At the DFT-r2SCAN level, one impact of a neutral 8 eV He atom on clean (100)-oriented tungsten surface (incidence along the surface normal, lateral distance 1.87 Å to an W at the top and 0.60 Å to an W 1.5 Å below the top, slab temperature 0 K, at peak projectile force) (remark: not checked against measurements; one trajectory, not a mean) shows a potential energy (relative to the slab at rest and the projectile far away) of 6.69 eV.
At the RPBE on r²SCAN geometries level, one impact of a neutral 35 eV Ar atom on 1L-WSe₂ (incidence angle 0° from the normal, aiming point displaced 0.1 Å from the centre of the widest gap between the outermost atoms, closest approach of the incident line 1.81 Å to one topmost Se and 1.94 Å to another, substrate temperature 0 K, at the moment of largest force on the projectile) (remark: not checked against measurements; one trajectory, not a mean) shows a potential energy (relative to the slab at rest and the projectile far away) of 13.11 eV.
At the RPBE on r²SCAN geometries level, one impact of a neutral 50 eV Ar atom on α-cristobalite SiO₂(101) at a coverage of 4.9 F/nm² (perpendicular incidence, path 0.67 Å from F lying 0.9 Å above the top and 1.21 Å from Si lying 0.6 Å below the top, slab temperature 0 K, at the time of largest force on the projectile) (remark: not checked against measurements; one trajectory, not a mean) shows a potential energy (relative to the slab at rest and the projectile far away) of 16.46 eV.
According to RPBE on r²SCAN geometries, one impact of a neutral 25 eV Ar atom on clean TiN(100) surface (normal incidence, impact line 1.08 Å from a top N atom and 1.12 Å from a Ti atom 0.2 Å below the top, slab at 0 K, at peak force on the projectile) (remark: not checked against measurements; one trajectory, not a mean) has a potential energy (relative to the slab at rest and the projectile far away) of 14.45 eV.
According to RPBE on r²SCAN geometries, one impact of a neutral 25 eV H atom on reconstructed adsorbate-free β-Si₃N₄(0001) (incident along the normal, aimed at a point 0.1 Å from the highest Si atom, on a line that passes 0.10 Å from Si 0.6 Å below the top and 1.66 Å from N at the top, slab at 0 K, at the moment of the greatest force on the projectile) (remark: not checked against measurements; the pseudopotentials make the closest collision's repulsion too low; one trajectory, not a mean) has a potential energy (relative to the slab at rest and the projectile far away) of 24.12 eV.
According to r²SCAN+rVV10 on r²SCAN geometries, one impact of a neutral 25 eV Ar atom on hydroxylated monoclinic HfO2(001), with 7.6 bridging OH per nm², after adding 7.6 HF per nm² (incident along the normal, aimed at a point 0.1 Å from the highest Hf atom, on a line that passes 0.70 Å from F at the top and 1.99 Å from H at the top, slab at 0 K, at the moment of the greatest force on the projectile) (remark: not checked against measurements; one trajectory, not a mean) has a potential energy (relative to the slab at rest and the projectile far away) of 7.36 eV.
According to PBEsol on r²SCAN geometries, one impact of a neutral 15 eV Ar atom on unpassivated a-Al₂O₃ (normal-incidence trajectory aimed 0.1 Å off the highest atom (O), 0.10 Å from O at the top and 1.49 Å from Al at depth 0.5 Å below the top, slab at 0 K, at the moment the force on the projectile is greatest) (remark: not checked against measurements; one trajectory, not a mean; a learned potential made the glass) has a potential energy (relative to the slab at rest and the projectile far away) of 5.13 eV.
According to r²SCAN+rVV10 on r²SCAN geometries, one impact of a neutral 25 eV He atom on Br/Si(100)-(2×1) (two Br per dimer, one on each atom) (polar angle 0°, aim 0.1 Å from highest Si, trajectory clearing Br at 2.1 Å above the top by 0.77 Å and Si at the top by 0.10 Å, T_slab = 0 K, at F_max on the projectile) (remark: not checked against measurements; one trajectory, not a mean) has a potential energy (relative to the slab at rest and the projectile far away) of 14.21 eV.
At the DFT-r2SCAN level, one impact of a neutral 5 eV Cl atom on free sheet of graphene (incident along the normal, on a line that passes 1.10 Å from C at the top and 1.11 Å from C at the top, slab at 0 K, at the moment of the greatest force on the projectile) (remark: not checked against measurements; one trajectory, not a mean) shows a potential energy (relative to the slab at rest and the projectile far away) of 3.12 eV.